Calculated properties

## methylated amorphous SiO2 with 2.8 × 10¹⁴ Si-CH3/cm² and 1.4 × 10¹⁴ OH/cm² (SiOCH model), bis(1-dimethylamino-2-propoxo)nickel adsorbed on a full inhibitor layer of (dimethylamino)trimethylsilane (bound by SiMe3(NMe2) + H* → SiC3H9* + C2H7N; 0.7 per nm²), A = 1.45 nm² per cell
r2SCAN+rVV10 results
remark: not checked against measurements; one patch of a glass that a learned potential made; the slab may have a lower form
molecular adsorption energy (negative if bound): -0.89 eV

## clean TiN(100) surface, reaction LaCp3 → C15H14La* + H* (by C-H scission, on the surface's metal atoms; LaCp3 = tris(cyclopentadienyl)lanthanum), A = 1.16 nm² per cell
rev-vdW-DF2//r2SCAN+rVV10 results
remark: r2SCAN+rVV10 missed its lab check on barriers
activation barrier (from the adsorbed state): 1.22 eV
transition-state energy (relative to the separated reactants): 0.20 eV

## clean amorphous HfO2, bis(ethylcyclopentadienyl)ruthenium adsorbed on a full inhibitor layer of aniline (bound by aniline → C6H6N* + H*; 1.7 per nm²), A = 1.19 nm² per cell
transition-state theory on rev-vdW-DF2//r2SCAN+rVV10 results
remark: not checked against measurements; crowded by its periodic images; one patch of a glass that a learned potential made; with estimated vibrations
Arrhenius activation energy of molecular desorption (250 °C): 0.72 eV
log10 of the rate constant of molecular desorption in s⁻¹ (150 °C): 9.6
log10 of the rate constant of molecular desorption in s⁻¹ (250 °C): 11.3
log10 of the rate constant of molecular desorption in s⁻¹ (350 °C): 12.4

## bare (110) face of molybdenum, MoCl5 adsorbed on a full inhibitor layer of FC6H4NH2 (bound by FC6H4NH2 → C6H5NF* + ½ H2; 2.6 per nm²), A = 1.54 nm² per cell
optB88-vdW//r2SCAN+rVV10 results
remark: not checked against measurements; the adsorbed precursor is ionized, so this holds only at about one per cell
molecular adsorption energy (negative if bound): -1.76 eV

## a-TiO2 (4.1 OH/nm²), reaction O-H* + Ru(EtCp)(dmpd) → O-Ru(dmpd)* + EtCpH (Ru(EtCp)(dmpd) = (2,4-dimethylpentadienyl)(ethylcyclopentadienyl)ruthenium), at a gas pressure of 10 Pa, in a 1.46 nm² simulation cell
transition-state theory on rev-vdW-DF2//r2SCAN+rVV10 results
remark: this method missed its lab check on sticking probabilities; one patch of a glass that a learned potential made
log10 of the rate constant of the reaction from the adsorbed state in s⁻¹ (250 °C): -2.5

## bare (111) face of copper, reaction HfCl4 → HfCl3* + Cl* at a full inhibitor layer of thiophene (bound by thiophene → C4H3S* + ½ H2; 4.7 per nm²), A = 1.48 nm² per cell
optB88-vdW//r2SCAN+rVV10 results
remark: not checked against measurements; the inhibitors move aside, over an unknown barrier
transition-state energy (relative to the separated reactants): 0.74 eV
activation barrier (from the adsorbed state): 1.25 eV
shift of the transition-state energy by the inhibitor (inhibited less uninhibited surface, each at its best site): 1.45 eV
reaction energy (from the separated reactants to the adsorbed products): 0.78 eV

## hydroxylated monoclinic ZrO2(-111), with 4.5 bridging OH per nm², reaction O-H* + MoCl5 → O-MoCl4* + HCl at a full inhibitor layer of trimethoxy(propyl)silane (bound by Si(nPr)(OMe)3 + H* → SiC5H13O2* + CH4O; 2.3 per nm²), less one molecule per cell,, 1.33 nm² cell, gas at 10 Pa
transition-state theory on HSE06-D3(BJ)//r2SCAN+rVV10 results
remark: not checked against measurements; other bonds change too; with estimated vibrations
log10 of the net rate per site in s⁻¹, ignoring competing reactions (250 °C): 4.1
log10 of the net rate per site in s⁻¹, ignoring competing reactions (400 °C): 4.1
log10 of the net rate per site in s⁻¹, ignoring competing reactions (550 °C): 4.0

## amorphous Si3N4 with 4.3 NH2 and 4.3 NH per nm², reaction N-H* + Al(iBu)3 → N-Al(iBu)2* + isobutane (Al(iBu)3 = triisobutylaluminium), 2.33 nm² cell
r2SCAN+rVV10 results
remark: this method missed its lab check on barriers; a lower path may exist; its edge-sharing tetrahedra may be unusually reactive; one patch of a glass that a learned potential made; the slab has a lower form
activation barrier (from the adsorbed state): 1.14 eV
transition-state energy (relative to the separated reactants): -0.84 eV